First-principles data

At the OFR2 level, LaRhAgGa₂ (P4/nmm, tetragonal) shows a calculated band gap of 0.00 eV. At the HSE06 level, SnGeC₂ (P-4m2, tetragonal) shows a volume of 13.8 Å³ per atom. At the HSE06 level, BaIr₂As₂(100) surface (I4/mmm, tetragonal) (4.0 Å thick film) shows a work function of 4.51 eV. According to MACE-MPA-0 (machine-learned potential), a Cu-on-Cd substitution in CdZn₄O₅ (I-4m2, tetragonal) (substituted fraction x = 1/5) has a substitution energy of 1.20 eV.